crystal & system & method & remark & E$_{stored}$ (relaxed defect configuration) [eV] \\
\hline
Al$_2$O$_3$ (alumina) & lattice Al atom given an initial recoil energy, corundum structure, PKA coordinated by 6 O, 190-atom supercell, T = 0 K, recoil direction about 3° from [11$\bar{2}$0] and 29° from the direction to a bonded neighbor, impact parameter 0.2 Å with the Al atom 4.8 Å ahead, single trajectory at a PKA energy of 42.8 eV & PBEsol on r2SCAN geometries & not checked against measurements & 5.91 \\
Si$_3$N$_4$ (silicon nitride) & lattice Si atom given an initial recoil energy, β-Si$_3$N$_4$ lattice, 182 atoms, T = 0 K, one run, 56.3 eV primary knock-on atom with 4 bonds to N, launched along [-0.11 -0.13 0.24 1] at 23° to the vector to a bonded neighbour, aimed to miss the N atom 1.6 Å ahead by 0.7 Å & RPBE on r2SCAN geometries & not checked against measurements & 9.69 \\